When the [Ba(C6H5O7)(OH)(H2O)6]²⁻ dianion in the aqueous phase (distorted bicapped square antiprismatic, singlet, ligand bound by 1 alcohol OH and 2 carboxyl O, protonated at coordinated alcohol O; ligand, in any protonation state: citrate) is calculated with ωB97M-V/SMD//B3LYP-D4 with no outer waters, the Ba IAO atomic charge is 1.81 e, the intrinsic atomic orbital charge on the citrate ligand is -2.77 e, the average intrinsic atomic orbital (IAO) charge per coordinated water molecule is -0.08 e, the q_IAO(OH ligand) is -0.59 e and the max q_IAO(H) is 0.412 e.